Computed values

* Cd1 Cu2 Se4 Si1 (space group Pmn2_1), +3% strain applied along the [010] axis: r2SCAN (remark: without LO-TO splitting) top optical phonon 407 cm⁻¹